{"formula": "alpha-Sn", "sg": "Fd3̄m", "xc": "r²SCAN", "density of states within about 0.2 eV of the Fermi energy [states/eV per atom]": 0.029}
{"formula": "alpha-Ti", "case": "(0001) face, thickness t = 4.6 Å", "xc": "LDA", "density of states within about 0.2 eV of the Fermi energy [states/eV per atom]": 2.053}
{"formula": "D022 Al₃Ti", "xc": "LDA", "density of states within about 0.2 eV of the Fermi energy [states/eV per atom]": 0.439, "⟨v_F⟩ [10⁵ m/s]": 4.566}
{"formula": "MgAl", "sg": "Fd-3m", "case": "(001) surface, 4.2 Å film", "xc": "PBEsol", "remark": "doubtful", "density of states within about 0.2 eV of the Fermi energy [states/eV per atom]": 0.706}